| Crystal | Case | Method | Remark | Fermi level above the 4H-SiC VBM at which charge states +1 and 0 have equal formation energy [eV] | Fermi level above the 4H-SiC VBM at which charge states 0 and -1 have equal formation energy [eV] |
|---|---|---|---|---|---|
| an O vacancy with added H near the interface of SiO2 on the polar faces of 4H-SiC | 0.7 Å into the amorphous SiO2 from interface 2, the C face, (000-1), of 4H-SiC against SiO2 | hybrid DFT (HSE06) | one site in one model; this method missed its lab check | 1.44 | 2.71 |